{"compound": "CrPtF6", "space_group": "P-31c, no. 163", "method": "GGA-PBEsol", "remark": "without LO-TO splitting", "top zone-centre optical mode [cm⁻¹]": 500}
{"compound": "Sr2Cd3ZnGa4", "space_group": "P-4m2, no. 115", "method": "GGA-PBEsol", "remark": "without LO-TO splitting", "top zone-centre optical mode [cm⁻¹]": 191}
{"compound": "Au9Zn2", "space_group": "C2/m, no. 12", "method": "MACE-MPA-0 (machine-learned potential)", "remark": "without LO-TO splitting", "top zone-centre optical mode [cm⁻¹]": 129}
{"compound": "SbAl7As8", "space_group": "Pmm2, no. 25", "method": "GGA-PBEsol", "remark": "without LO-TO splitting", "top zone-centre optical mode [cm⁻¹]": 376}